1. Ba2Pd6CuP [R-3m]: HISS D(E) averaged from about 0.2 eV below to about 0.2 eV above E$_{F}$ 0.129 states/eV per atom